First-principles data

Compound  Case  Theory  Remark  ETS relative to the separated reactants [eV]
hydroxylated m-ZrO2(-111) slab carrying 4.5 bridging OH per nm²  reaction Hf(NMe2)4 → Hf(NMe2)3* + NMe2* (Hf(NMe2)4 = tetrakis(dimethylamido)hafnium), 1.33 nm² surface unit cell  rev-vdW-DF2//r²SCAN+rVV10  r2SCAN+rVV10 missed its lab check on barriers  -1.17